tetragonal TiGaAl (space group No. 141), (001) surface plane, thickness t = 6.0 Å; HSE (remark: doubtful: it includes the strain energy of another functional's geometry); surface formation energy: 1.8 J/m^2
Mo5WIr4Ni2 (space group Cm); GGA-PBEsol; density of states within about 0.4 eV of the Fermi energy: 0.813 states/eV per atom; energy of mixing ΔE_mix (reference states: Mo3Ir2Ni and W3Ir2Ni, both in space group P-6m2): 0.116 meV/atom